Computed values

BiScO4 (space group P2/c) by HSE → net magnetic moment μ 0.00 Bohr magnetons per atom
BaCaSn (space group Pnma) by HSE → net magnetic moment μ 0.00 Bohr magnetons per atom